* a single Ir adatom on Al(111) under 3% of biaxial compression: r2SCAN+rVV10 distance to the nearest Al atom (at its lowest site) 2.29 Å, height above the clean surface's outermost atom (at its lowest site) 1.56 Å, magnitude of its Hirshfeld spin moment (at its lowest site) 0.00 μB